Formula	Symmetry	Theory	net spin moment [μ_B/atom]
ZrBeGa	P-6m2	PBEsol	0.0
Na2Nb4O11	P1	r²SCAN	0.0
RbTaMoO6	P1	r²SCAN	0.0
scheelite-type CaZnF4	-	r²SCAN+rVV10	0.0
KBiTi2O6	P3	HSE06	0.0
ThSi2-type BaGe2	I41/amd	r²SCAN	0.0
Sr2TaCu3P4	P42/mcm	r²SCAN	0.0
ZnAuPS4	I-4	r²SCAN	0.0